As measured, RhFe (CsCl type, Pm-3m) has an ordered moment of 3.2 μB (for Fe, antiferromagnetic phase, neutron diffraction). When RhFe (Cmmm) is calculated with LDA, the density of electronic states g(E) within roughly 0.2 eV on either side of the Fermi level is 1.396 states/eV per atom, the avg. Fermi velocity v_F is 3.527 10⁵ m/s, the degree of spin polarisation around E_F is -18.78 % and the largest atomic spin magnetic moment is 2.519 μ_B.